DFT results

- Li2Cr2B4O9(OH)3 [P1, No. 1], window: 2000 4000: r²SCAN+U strongest infrared line between 2000 and 4000 cm⁻¹ 3321 cm⁻¹, strength of the strongest infrared line between 2000 and 4000 cm⁻¹ 1803 km/mol per formula unit, strength per volume of all the infrared lines between 2000 and 4000 cm⁻¹ 27.44 km/mol per Å³, share of the strongest infrared line between 2000 and 4000 cm⁻¹ in the strength of all 7 %, highest vibration at Γ, without the longitudinal shift 3321 cm⁻¹